formula  space group  case  method  remark  top optical phonon [cm-1]
cubic TiOs2Ge  Fm-3m, cubic  -  DFT-PBEsol  without LO-TO splitting  254
tetragonal Mg2ScPt3  P4/mmm, tetragonal  -  DFT-r2SCAN  without LO-TO splitting  349
cooperite (PtS)  -  +2% [100] uniaxial strain  DFT-PBEsol  without LO-TO splitting  474
AuAsCO  P21/m  on the lattice of AgAsCO  r²SCAN+D3(BJ)  without LO-TO splitting  1991
monoclinic LuInF4  C2/c, monoclinic  -  DFT-HSE06  without LO-TO splitting  548
tetragonal Hg4SSe2Te  P4/mmm, tetragonal  -  DFT-PBEsol  without LO-TO splitting  215
rhombohedral Cd2HgBe2S5  R3m, rhombohedral  -  DFT-r2SCAN  without LO-TO splitting  636
tetragonal RbCs2NbO4  I-42m, tetragonal  -  DFT-PBEsol  without LO-TO splitting  796